CuBSeS (I212121) by hybrid DFT (HSE06) → net magnetic moment 0.00 μB per atom
monoclinic NaSrSnNbO6 (P21) by hybrid DFT (HSE06) → calculated least direct gap 5.09 eV, calculated band gap with spin-orbit coupling 5.04 eV